First-principles data

Sc2VF9 (Cmmm) by r2SCAN+U → largest atomic moment 1.54 μB, magnetisation 0.00 T, lead of parallel spins over the best other order -8 meV per magnetic atom